Simulation summary

Task: estimate the r²SCAN result for ScFe₆B₆ (scandium iron boride) (Cmmm).
Answer: largest atomic moment 2.83 μB, magnetisation 1.43 T, size of the spin polarisation at Fermi level 23 % and lead of parallel spins over the best other order 8 meV per magnetic atom

Task: estimate the r²SCAN result for the Lu-Ni-Ga compound Lu₃NiGa (C2/m).
Answer: largest atomic moment 0.11 μB, magnetisation 0.07 T, size of the spin polarisation at Fermi level 11 % and lead of parallel spins over the best other order 15 meV per magnetic atom

Q: What does r²SCAN give for VMoOsRh (P2/m) (remark: the magnetic order is undecided)?
A: The largest atomic moment is 0.24 μB, the magnetisation is 0.00 T, the size of the spin polarisation at Fermi level is 0.0 % and the lead of parallel spins over the best other order is -2 meV per magnetic atom.

Q: What does r²SCAN give for EuF₂ (europium fluoride) (Fm3̄m) (remark: the magnetic order is undecided)?
A: The largest atomic moment is 6.78 μB, the magnetisation is 1.67 T and the lead of parallel spins over the best other order is 1 meV per magnetic atom.